Computed values

Ti2Al3 [I4/mmm] by r2SCAN => lattice constant a 2.789 Å, lattice constant c 21.11 Å, density 3.575 g/cm³, mean distance to the nearest neighbour 2.789 Å, shortest distance between two atoms 2.789 Å